First-principles data

## monoclinic HfO2 (P21/c), pair made of a N substitutional on O and a N substitutional on O, charge +3, spin 1/2, on the O site with 3 Hf at a mean 2.08 Å and the O site with 3 Hf at a mean 2.08 Å, about C1 symmetry, nucleus: Hf with 5 O at 2.00 to 2.11 Å and 2 N at 2.28 to 2.33 Å, 2.28 Å from the atom with the most spin
PBEsol on HSE06 geometries results
net spin on the atom (in its Voronoi cell): 0.078 electrons

## diamond cubic Si (Fd-3m), Ni on Si's site, charge -2, spin 1, about C3v symmetry, nucleus: Si with 4 Si at 2.34 to 2.36 Å, 3.95 Å from the atom with the most spin, mean of 3 alike
HSE06 results
net spin on the atom (in its Voronoi cell): 0.002 electrons
net s spin on the atom (in its PAW sphere): -0.001 electrons
net p spin on the atom (in its PAW sphere): -0.003 electrons
net d spin on the atom (in its PAW sphere): 0.002 electrons

## alpha-quartz SiO2 (P3221), Tc substitutional on Si, charge +2, spin 1/2, about C2 symmetry, nucleus: Si with 4 O at 1.58 to 1.74 Å, 3.28 Å from the atom with the most spin, mean of 2 alike
HSE06 results
net spin on the atom (in its Voronoi cell): 0.002 electrons
net p spin on the atom (in its PAW sphere): 0.001 electrons
net d spin on the atom (in its PAW sphere): 0.001 electrons

## 4H-SiC, pair made of an As substitutional on Si and a N substitutional on C, 4H polytype, charge +1, spin 1/2, on the hexagonal site of C and the quasi-cubic site of Si, about Cs symmetry, nucleus: Si with 4 C at 1.88 Å, 3.03 Å from the atom with the most spin
DD-PBE0 on HSE06 geometries results
net spin on the atom (in its Voronoi cell): 0.022 electrons

## baddeleyite (ZrO2), oxygen divacancy, charge -1, spin 1/2, on the O site with 4 Zr at a mean 2.21 Å and the O site with 4 Zr at a mean 2.21 Å, about Ci symmetry, nucleus: Zr with 7 O at 2.05 to 2.28 Å, 4.07 Å from the atom with the most spin, mean of 2 alike
PBEsol on HSE06 geometries results
net spin on the atom (in its Voronoi cell): 0.003 electrons

## Hf1 O4 Zr1 (Pc), Hf vacancy, polar orthorhombic phase, Hf and Zr in alternate (001) planes, charge -1, spin 1/2, about C1 symmetry, nucleus: Hf with 7 O at 2.08 to 2.29 Å, 2.98 Å from the atom with the most spin
r2SCAN on HSE06 geometries results
remark: the state is in doubt
net spin on the atom (in its Voronoi cell): 0.008 electrons

## β-Si3N4, N antisite on the Si site, charge -2, spin 1/2, about C1 symmetry, nucleus: Si with 4 N at 1.72 to 1.77 Å, 2.8 Å from the atom with the most spin
DD-PBE0 on HSE06 geometries results
net spin on the atom (in its Voronoi cell): 0.015 electrons

## N2 O1 Si2 (Cmc21), pair made of a F substitutional on O and interstitial H, charge -1, spin 1/2, about Cs symmetry, nucleus: Si with 1 H at 1.76 Å, 3 N at 1.79 to 1.81 Å, 1 F at 1.90 Å and 1 Si at 2.47 Å, with the most spin, mean of 2 alike
DD-PBE0 on HSE06 geometries results
remark: this charge is never the stable one
net spin on the atom (in its Voronoi cell): 0.244 electrons